Calculated properties

amorphous In-Ga-Zn oxide (In:Ga:Zn = 3:1:2), In atom (neighbours O at 2.10, 2.11, 2.12 and 2.19 Å; nearest metal In at 2.94 Å; 2.21 Å from the defect) at an O vacancy holding one H (charge 0; as H on metal; the missing O was bonded to 3 In and 1 Ga; nearest metals In at 2.0 Å, Ga at 2.1 Å, In at 2.2 Å, In at 2.3 Å and Zn at 3.2 Å) | LAK on r²SCAN geometries (remark: not checked against measurements; a learned potential made the glass; it may ionize in a larger cell; the isotropic part lacks core polarization; this form is never the stable one in HSE06) | Fermi contact term for ¹¹⁵In 2019 MHz | smallest-magnitude eigenvalue of the In-115 hyperfine matrix 1944 MHz | ¹¹⁵In HFCC (intermediate-magnitude principal component) 1946 MHz | largest-magnitude principal value of the ¹¹⁵In hyperfine tensor 2167 MHz